Calculated properties

With vdW-DF2, we obtain for a neutral Ga-on-Cr antisite in Zn2Cr3GaSe8 (R-3m) (28-atom cell, from the pure elements) (remark: not the ground state; doubtful: it includes the strain energy of another functional's geometry) a defect formation enthalpy ΔH_f of 0.79 eV.
Calculations on neutral nickel on the rhenium site (Ni_{Re}) in trigonal NiRe2O8 (P-3m1) (33-atom host supercell, chemical potentials taken from the elemental phases) with rVV10 yield a defect formation enthalpy ΔH_f of 8.94 eV.
Calculations on a neutral oxygen-site vacancy (V_{O}) (4-fold site) in rhombohedral Al3PO7 (R3m) (33-atom host supercell, chemical potentials taken from the elemental phases) with MS-B86bl yield a defect formation enthalpy ΔH_f of 5.08 eV.
With SCAN, we obtain for a neutral molybdenum-site vacancy (V_{Mo}) in A15 Mo3Ge (supercell size: 32 atoms, chemical potential limit: Ge-rich) (remark: doubtful: it includes the strain energy of another functional's geometry) a defect formation enthalpy ΔH_f of 1.60 eV.
Calculations on a neutral nitrogen-site vacancy (V_{N}) (next to 3 Hf and 3 Nb) in hexagonal HfNbN2 (P-6m2) (48-atom host supercell, chemical potentials taken from the elemental phases) with r²SCAN+SOC (remark: doubtful: it includes the strain energy of another functional's geometry) yield a defect formation enthalpy ΔH_f of 3.23 eV.
Calculations on a neutral copper interstitial (Cu_{i}) in trigonal La3CuAl3Si2 (P31m) (27-atom host supercell, chemical potentials taken from the elemental phases) with PBEsol yield a defect formation enthalpy ΔH_f of 1.61 eV.
With WC, we obtain for a neutral scandium-site vacancy (V_{Sc}) in monoclinic YScAlInN4 (P2/m) (32-atom host supercell, chemical potentials taken from the elemental phases) (remark: doubtful: it includes the strain energy of another functional's geometry) a defect formation enthalpy ΔH_f of 9.02 eV.
With N12, we obtain for a neutral tin-site vacancy (V_{Sn}) in orthorhombic SnGe3 (Pmm2) (supercell size: 32 atoms, chemical potential limit: Sn-rich) (remark: doubtful: it includes the strain energy of another functional's geometry) a defect formation enthalpy ΔH_f of 1.94 eV.
With r²SCAN, we obtain for neutral selenium on the nickel site (Se_{Ni}) (10-fold site) in a sheet of Ni5AlSe2 (32-atom host supercell, chemical potentials taken from the elemental phases) a defect formation enthalpy ΔH_f of 1.89 eV.
Calculations on a neutral silicon-site vacancy (V_{Si}) in tetragonal AgAlSiTe4 (I-4) (35-atom host supercell, chemical potentials taken from the elemental phases) with r²SCAN yield a defect formation enthalpy ΔH_f of 2.51 eV.
Calculations on a neutral B interstitial in Mg2RuPt9 (P4/mmm) (24-atom cell, from the pure elements) with SCAN (remark: doubtful: it includes the strain energy of another functional's geometry) yield a defect formation enthalpy ΔH_f of -0.18 eV.
With r²SCAN+D3(BJ), we obtain for a neutral Hf vacancy (site 2 of 4) in Hf4TaSSe9 (P1) (30-atom cell, from the pure elements) (remark: doubtful: the cell, or its vacuum, may be too small for this result) a defect formation enthalpy ΔH_f of 5.90 eV.
With HSE06, we obtain for a neutral Hf-on-Ir antisite in HfIrAl5 (P4/mmm) (56-atom cell, from the pure elements) (remark: doubtful: it includes the strain energy of another functional's geometry) a defect formation enthalpy ΔH_f of 5.56 eV.
With MACE-MPA-0 (machine-learned potential), we obtain for a neutral Y-on-Ni antisite in YNiP (P63/mmc) (36-atom cell, from the pure elements) a defect formation enthalpy ΔH_f of 3.44 eV.
Calculations on neutral arsenic on the scandium site (As_{Sc}) (5-fold site) in hexagonal Sc10As3Se3 (P-62m) (32-atom host supercell, chemical potentials taken from the elemental phases) with r²SCAN+SOC (remark: doubtful: it includes the strain energy of another functional's geometry) yield a defect formation enthalpy ΔH_f of -0.26 eV.
Calculations on a neutral Ge-on-Bi antisite in La6GeBi2Te3 (C2/m) (36-atom cell, from the pure elements) with optPBE-vdW (remark: doubtful: it includes the strain energy of another functional's geometry) yield a defect formation enthalpy ΔH_f of 0.16 eV.
With r²SCAN, we obtain for a neutral selenium-site vacancy (V_{Se}) in cubic RuSe2 (Pa-3) (supercell size: 24 atoms, chemical potential limit: Se-rich) a defect formation enthalpy ΔH_f of 3.67 eV.
Calculations on a neutral Mo vacancy in MoAs2 (Cmc21) (36-atom cell, As-rich) with PBEsol yield a defect formation enthalpy ΔH_f of 1.19 eV.
With SOGGA, we obtain for a neutral interstitial oxygen atom (O_{i}) in tetragonal Ag2CuAlSe4 (I-4) (32-atom host supercell, chemical potentials taken from the elemental phases) (remark: doubtful: it includes the strain energy of another functional's geometry) a defect formation enthalpy ΔH_f of -1.24 eV.
With rMS-RPBEl, we obtain for neutral chromium on the indium site (Cr_{In}) in hexagonal Cr4InAlC2 (P-6m2) (32-atom host supercell, chemical potentials taken from the elemental phases) (remark: doubtful: it includes the strain energy of another functional's geometry) a defect formation enthalpy ΔH_f of -1.06 eV.
Calculations on a neutral tantalum-site vacancy (V_{Ta}) in tetragonal Ta4Nb (I4/m) (supercell size: 25 atoms, chemical potential limit: Nb-rich) with optB88-vdW (remark: doubtful: it includes the strain energy of another functional's geometry) yield a defect formation enthalpy ΔH_f of 2.99 eV.
Calculations on a neutral interstitial oxygen atom (O_{i}) in orthorhombic In7AlP8 (Fmm2) (32-atom host supercell, chemical potentials taken from the elemental phases) with WC (remark: doubtful: it includes the strain energy of another functional's geometry) yield a defect formation enthalpy ΔH_f of -2.17 eV.
With rev-vdW-DF2, we obtain for a neutral Ir vacancy (site 2 of 2) in Ir2Ni (Pnma) (24-atom cell, Ir-rich) (remark: doubtful: it includes the strain energy of another functional's geometry) a defect formation enthalpy ΔH_f of 1.55 eV.
Calculations on neutral selenium on the tellurium site (Se_{Te}) (site 1 of 3) in trigonal Cd5ZnSe3Te3 (P3m1) (36-atom host supercell, chemical potentials taken from the elemental phases) with HSE06 yield a defect formation enthalpy ΔH_f of -0.43 eV.
With PET-OMat-S (machine-learned potential), we obtain for a neutral selenium-site vacancy (V_{Se}) (next to 1 Mo and 2 Ti) in a sheet of Ti2ZrMoSe8 (24-atom host supercell, chemical potentials taken from the elemental phases) a defect formation enthalpy ΔH_f of 1.55 eV.
Calculations on a neutral selenium-site vacancy (V_{Se}) (site 3 of 5) in trigonal Ga6TeSe5 (P3m1) (36-atom host supercell, chemical potentials taken from the elemental phases) with LDA (remark: doubtful: it includes the strain energy of another functional's geometry) yield a defect formation enthalpy ΔH_f of 3.18 eV.
Calculations on a neutral Na vacancy (site 2 of 2) in Na2ScCrSe4 (P2/m) (32-atom cell, from the pure elements) with MACE-MPA-0 (machine-learned potential) yield a defect formation enthalpy ΔH_f of 2.07 eV.
Calculations on a neutral tungsten-site vacancy (V_{W}) in tetragonal WCo3Ni4 (I4/mmm) (32-atom host supercell, chemical potentials taken from the elemental phases) with r²SCAN+rVV10 (remark: doubtful: it includes the strain energy of another functional's geometry) yield a defect formation enthalpy ΔH_f of 1.56 eV.
Calculations on a neutral zinc-site vacancy (V_{Zn}) (site 3 of 4) in trigonal Ta3MoZn8 (P3m1) (36-atom host supercell, chemical potentials taken from the elemental phases) with r²SCAN yield a defect formation enthalpy ΔH_f of 2.04 eV.
With HSE06, we obtain for a neutral Sb-on-Nb antisite (site 2 of 5) in TaNb12Sb3 (Pmmm) (32-atom cell, from the pure elements) (remark: doubtful: it includes the strain energy of another functional's geometry) a defect formation enthalpy ΔH_f of 1.87 eV.
Calculations on a neutral gallium-site vacancy (V_{Ga}) (12-fold site) in tetragonal ScZnGa5 (P4/mmm) (28-atom host supercell, chemical potentials taken from the elemental phases) with PBEsol yield a defect formation enthalpy ΔH_f of 0.46 eV.
Calculations on a neutral Ag vacancy (site 1 of 3) in SrAg6Zn6 (C2/m) (26-atom cell, from the pure elements) with AM05 (remark: doubtful: it includes the strain energy of another functional's geometry) yield a defect formation enthalpy ΔH_f of 1.67 eV.